When the band of the antisymmetric C-H stretch of CH3 bonded to N (the lower in wavenumber of 2 such; 5 modes per cell) at the reacting site after the step Zr-O-H* + Hf(NMe2)4 → Zr-O-Hf(NMe2)3* + HNMe2 (earlier: ZrCl4 binds at O-H and loses Cl as HCl, then H2O replaces the grafted group's Cl with OH, releasing HCl (three times)) on hydroxylated (101) face of α-cristobalite SiO2 with 4.9 OH nm⁻² present as single silanols (cell area 1.6 nm²) is calculated with r2SCAN+rVV10 (remark: not checked against measurements; the product may have lower forms), the infrared intensity (per cell, field normal to the surface) is 64 km/mol.